Calculated properties

compound & symmetry & case & method & largest wavenumber from the one-atom partial Hessian (rest of the lattice frozen) [cm^-1] & Einstein-oscillator wavenumber ν̃_E for one atom vibrating along its second-stiffest axis in an otherwise rigid lattice [cm^-1] & Einstein-oscillator wavenumber ν̃_E for one atom vibrating along its axis of smallest force constant in an otherwise rigid lattice [cm^-1] \\
\hline
4H-SiC & P63mc & interstitial C, 4H polytype, charge +2, Cs symmetry, atom: the defect's C, with 1 C and 2 Si as neighbours & DFT (r2SCAN) & 1265 & 651 & 424 \\